{"formula": "ZnTi₄SiN₂", "sg": "P6̄m2, #187", "xc": "r²SCAN", "Ti 3d orbital occupancy per atom": 2.8, "E_F-referenced center of mass of the occupied Ti 3d partial DOS [eV]": -2.69, "Zn 3d orbital occupancy per atom": 9.9, "E_F-referenced center of mass of the occupied Zn 3d partial DOS [eV]": -6.96, "Si 3p orbital occupancy per atom": 2.9, "E_F-referenced center of mass of the occupied Si 3p partial DOS [eV]": -3.77}
{"formula": "zirconium cobalt silicide Zr₃CoSi₂", "sg": "Pnma, #62", "xc": "r²SCAN", "Zr 4d orbital occupancy per atom": 3.1, "E_F-referenced center of mass of the occupied Zr 4d partial DOS [eV]": -2.03, "Co 3d orbital occupancy per atom": 7.9, "E_F-referenced center of mass of the occupied Co 3d partial DOS [eV]": -2.08, "Si 3p orbital occupancy per atom": 3.1, "E_F-referenced center of mass of the occupied Si 3p partial DOS [eV]": -2.88}
{"formula": "CH₅PO₃N₂", "sg": "P1̄, #2", "xc": "r2SCAN+rVV10", "C 2p orbital occupancy per atom": 2.3, "barycentre of the filled part of the C 2p band referenced to the valence band edge E_v [eV]": -5.32, "H 1s orbital occupancy per atom": 0.5, "barycentre of the filled part of the H 1s band referenced to the valence band edge E_v [eV]": -7.29, "P 3p orbital occupancy per atom": 1.4, "barycentre of the filled part of the P 3p band referenced to the valence band edge E_v [eV]": -5.30}
{"formula": "intermetallic LaSc₂Mg", "sg": "P4mm, #99", "xc": "r²SCAN", "La 5d orbital occupancy per atom": 2.7, "E_F-referenced center of mass of the occupied La 5d partial DOS [eV]": -1.06, "La 4f orbital occupancy per atom": 0.1, "E_F-referenced center of mass of the occupied La 4f partial DOS [eV]": -0.59, "Sc 3d orbital occupancy per atom": 1.8, "E_F-referenced center of mass of the occupied Sc 3d partial DOS [eV]": -0.91}
{"formula": "LaScPt", "sg": "P4/nmm", "xc": "r²SCAN", "Pt 5d orbital occupancy per atom": 8.9, "E_F-referenced center of mass of the occupied Pt 5d partial DOS [eV]": -3.65}
{"formula": "V2CrMn", "sg": "P4/mmm", "xc": "r²SCAN", "V 3d orbital occupancy per atom": 3.9, "E_F-referenced center of mass of the occupied V 3d partial DOS [eV]": -1.68, "Cr 3d orbital occupancy per atom": 5.2, "E_F-referenced center of mass of the occupied Cr 3d partial DOS [eV]": -1.60, "Mn 3d orbital occupancy per atom": 5.9, "E_F-referenced center of mass of the occupied Mn 3d partial DOS [eV]": -2.12}
{"formula": "actinium protactinium tin nitride Ac₂PaSnN₅", "sg": "Cmc2₁, #36", "xc": "r²SCAN", "Pa 5f orbital occupancy per atom": 1.6, "barycentre of the filled part of the Pa 5f band referenced to the valence band edge E_v [eV]": -1.15, "Sn 5s orbital occupancy per atom": 0.9, "barycentre of the filled part of the Sn 5s band referenced to the valence band edge E_v [eV]": -7.94, "Sn 5p orbital occupancy per atom": 1.2, "barycentre of the filled part of the Sn 5p band referenced to the valence band edge E_v [eV]": -3.35}
{"formula": "bismuth tin telluride BiSn₄Te₇", "sg": "P3̄m1, #164", "xc": "r2SCAN+rVV10", "Te 5s orbital occupancy per atom": 1.8, "E_F-referenced center of mass of the occupied Te 5s partial DOS [eV]": -11.15, "Te 5p orbital occupancy per atom": 4.2, "E_F-referenced center of mass of the occupied Te 5p partial DOS [eV]": -2.64}
{"formula": "intermetallic Sc₅RuGa₄", "sg": "P4/mmm, #123", "xc": "r²SCAN", "Ga 4p orbital occupancy per atom": 2.4, "E_F-referenced center of mass of the occupied Ga 4p partial DOS [eV]": -2.59}
{"formula": "ScZn11Ge", "sg": "C2/m", "xc": "r²SCAN", "Sc 3d orbital occupancy per atom": 2.3, "E_F-referenced center of mass of the occupied Sc 3d partial DOS [eV]": -1.78, "Zn 3d orbital occupancy per atom": 10, "E_F-referenced center of mass of the occupied Zn 3d partial DOS [eV]": -8.05, "Ge 4s orbital occupancy per atom": 1.8, "E_F-referenced center of mass of the occupied Ge 4s partial DOS [eV]": -9.35}
{"formula": "BaCu2CdF8", "sg": "I422", "xc": "r2SCAN+U", "Ba 5p orbital occupancy per atom": 5.9, "barycentre of the filled part of the Ba 5p band referenced to the valence band edge E_v [eV]": -8.82, "Cu 3d orbital occupancy per atom": 9.1, "barycentre of the filled part of the Cu 3d band referenced to the valence band edge E_v [eV]": -2.35, "Cd 4d orbital occupancy per atom": 10, "barycentre of the filled part of the Cd 4d band referenced to the valence band edge E_v [eV]": -5.08}
{"formula": "PrB₂O₄Cl", "sg": "P1̄, #2", "xc": "r²SCAN", "Cl 3p orbital occupancy per atom": 5.5, "barycentre of the filled part of the Cl 3p band referenced to the valence band edge E_v [eV]": -1.11}